First-principles data

formula & symmetry & functional & nearest neighbours (Ag–F) [Å] & nearest neighbours (Pb–F) [Å] \\
\hline
PbAg2F4 & I41/amd, #141 & r²SCAN & 2.42 & 2.47 \\